First-principles data

Mg2Zn2S3Te [#156], under 6 GPa / hybrid DFT (HSE06) / calculated smallest direct gap: 1.179 eV
Sc2GaAlN4 [#123], biaxial ε∥ = -2.4%, (001) plane / DFT (PBEsol) / calculated smallest direct gap: 0.592 eV
Fr2BaCl4 [#139], in the Fr2PbCl4 lattice / hybrid DFT (HSE06) / calculated smallest direct gap: 5.780 eV
CaHSCl [P63mc] / hybrid DFT (HSE06) / calculated smallest direct gap: 5.290 eV